*HCN → *CH + *N over Co(0001) / r2SCAN+rVV10//rev-vdW-DF2 (remark: the same calculation in rev-vdW-DF2 missed its lab check) / activation energy (E_a) relative to the adsorbed reactant state 1.70 eV / E_a,app (from the gas-phase reactant) -0.38 eV
dissociation of adsorbed CH2CH into CH2C* and H* on Si-terminated NbSi2(10-12) / optB88-vdW//rev-vdW-DF2 (remark: the same calculation in rev-vdW-DF2 missed its lab check; the barrier may be far too high, as the path may not begin at the reactant's lowest pose) / activation energy (E_a) relative to the adsorbed reactant state 0.80 eV
SiFI2(ads) → SiI2(ads) + F(ads) on Si-terminated PtSi(011) (axes b < a < c) / rev-vdW-DF2 (remark: this method missed its lab check) / activation energy (E_a) relative to the adsorbed reactant state 0.57 eV
SiCl3_ad → SiCl2_ad + Cl_ad on δ-Ni2Si (100) (Ni-terminated, axes b < a < c) / RPBE//rev-vdW-DF2 / activation energy (E_a) relative to the adsorbed reactant state 0.39 eV
the reaction MoO(NH)(OH)* → MoO(NH)* + OH* on Mo/N-terminated β-Mo2N(001) / rev-vdW-DF2 (remark: this method missed its lab check; the program warned about an electronic state) / activation energy (E_a) relative to the adsorbed reactant state 0.54 eV
the reaction SiH2F* → SiH2* + F* on Ir(211) / r2SCAN+rVV10//rev-vdW-DF2 (remark: the same calculation in rev-vdW-DF2 missed its lab check; a pose with a barely broken bond is lower) / activation energy (E_a) relative to the adsorbed reactant state 0.86 eV
surface reaction cyclo[CH(SiI)CHCHCHCH](ads) → Cp(ads) + SiI(ads) on Si-terminated TiSi(210) (b < c < a setting) / optB88-vdW//rev-vdW-DF2 (remark: the same calculation in rev-vdW-DF2 missed its lab check; the saddle has no imaginary mode on a rigid slab; the saddle is mainly another motion than the bond's breaking) / activation energy (E_a) relative to the adsorbed reactant state 0.43 eV
reaction (Cp)* → cyclo[CCHCHCHCH]* + H* on Si-terminated MnP-type RhSi(011) (axes b < a < c) / RPBE//rev-vdW-DF2 (remark: the barrier may be too low, as DFT didn't follow the whole path) / activation energy (E_a) relative to the adsorbed reactant state 1.39 eV
W(110): AlH2(N(CH3)3)* -> AlH(N(CH3)3)* + H* / r2SCAN+rVV10//rev-vdW-DF2 (remark: the same calculation in rev-vdW-DF2 missed its lab check) / activation energy (E_a) relative to the adsorbed reactant state 0.09 eV
*CH2N → *HCN + *H over Mo(321) / optB88-vdW//rev-vdW-DF2 (remark: the same calculation in rev-vdW-DF2 missed its lab check) / activation energy (E_a) relative to the adsorbed reactant state 0.72 eV
*CH2CHO → *CHCHO + *H over Cu(111) / RPBE//rev-vdW-DF2 / activation energy (E_a) relative to the adsorbed reactant state 1.21 eV
splitting of CH2C(O)CHCC* into CCCHCO* and CH2* on the CoSi2(111) surface with silicon as the outermost layer / RPBE//rev-vdW-DF2 / activation energy (E_a) relative to the adsorbed reactant state 1.27 eV
Ru(10-15): cyclo[CH(O)CHCHCHCHCH]* → cyclo[CCHCH(O)CHCHCH]* + H* / rev-vdW-DF2 (remark: this method missed its lab check) / activation energy (E_a) relative to the adsorbed reactant state 0.71 eV
reaction Co(acac)* → Co* + acac* on Co/Si-terminated CoSi(100), acac: acetylacetonate / r2SCAN+rVV10//rev-vdW-DF2 (remark: the same calculation in rev-vdW-DF2 missed its lab check; the energy of spin polarization is rev-vdW-DF2's; the saddle has no imaginary mode on a rigid slab; may be too high, as its change with spin is borrowed; the barrier may be too low, as DFT didn't follow the whole path; a much lower path may exist; the slab's lower magnetic state isn't used) / activation energy (E_a) relative to the adsorbed reactant state 1.75 eV
*BH2 → *BH + *H over Rh(211) / rev-vdW-DF2 (remark: this method missed its lab check) / activation energy (E_a) relative to the adsorbed reactant state 0.03 eV
reaction CHNH2* → NH2* + CH* on Si/Ti-terminated C54-TiSi2(131) (axes a < b < c) / RPBE//rev-vdW-DF2 / activation energy (E_a) relative to the adsorbed reactant state 0.72 eV
the reaction SiI2* → SiI* + I* on Ru/Si-terminated CsCl-type RuSi(110) / rev-vdW-DF2 (remark: this method missed its lab check) / activation energy (E_a) relative to the adsorbed reactant state 0.06 eV / E_a,app (from the gas-phase reactant) -2.67 eV
CHCCH* dissociation to CHCC* + H* over ε-TaN(10-11) with N termination / RPBE//rev-vdW-DF2 / activation energy (E_a) relative to the adsorbed reactant state 0.87 eV
Cl atom transfer from adsorbed SiH3Cl to the Si-terminated (112) surface of tetragonal MoSi2, leaving SiH3* / r2SCAN+rVV10//rev-vdW-DF2 (remark: the same calculation in rev-vdW-DF2 missed its lab check) / activation energy (E_a) relative to the adsorbed reactant state 0.41 eV / E_a,app (from the gas-phase reactant) 0.06 eV
reaction Al(CH3)2(Cp)* → Al(CH3)(Cp)* + CH3* on Al/Sc-terminated Al3Sc(111) / RPBE//rev-vdW-DF2 / activation energy (E_a) relative to the adsorbed reactant state 0.49 eV / E_a,app (from the gas-phase reactant) 0.51 eV
SiHF3(a) → SiF3(a) + H(a) on NiSi(111)-Ni/Si / r2SCAN+rVV10//rev-vdW-DF2 (remark: the same calculation in rev-vdW-DF2 missed its lab check) / activation energy (E_a) relative to the adsorbed reactant state 0.30 eV / E_a,app (from the gas-phase reactant) 0.02 eV
the reaction SiF3CH3* → CH3* + SiF3* on Si-terminated Mo3Si(110) / rev-vdW-DF2 (remark: this method missed its lab check; DFT didn't follow the whole path) / activation energy (E_a) relative to the adsorbed reactant state 1.00 eV / E_a,app (from the gas-phase reactant) 0.69 eV
CH3C(CH2)N(a) → CH3C(CH)N(a) + H(a) on NiAl(110)-Al/Ni / RPBE//rev-vdW-DF2 / activation energy (E_a) relative to the adsorbed reactant state 0.76 eV
dissociation of adsorbed SiF3I into SiF2I* and F* on Si-terminated TaSi2(10-12) / rev-vdW-DF2 (remark: this method missed its lab check; a lower path, on which other bonds change too, may exist) / activation energy (E_a) relative to the adsorbed reactant state 0.79 eV / E_a,app (from the gas-phase reactant) 0.44 eV